Computed values

ωB97X-D3(BJ) run on gaseous SOCl, name: chlorooxosulfur finished: S-O distance = 1.461 Å, S-Cl distance = 2.041 Å, Cl-S-O angle = 109 degrees